Calculated properties

r2SCAN+rVV10 run on cubic PaAg₃Te₄ (P4̄3m) finished: net spin moment = 0.0 μB per atom
r2SCAN+rVV10 run on rhombohedral CdLaKTe₃ (R3m) finished: net spin moment = 0.0 μB per atom
r2SCAN+rVV10 run on MnCl2 (P-3m1) finished: net spin moment = 0.0 μB per atom
r2SCAN+rVV10 run on MoN2 (P-6m2) finished: net spin moment = 0.0 μB per atom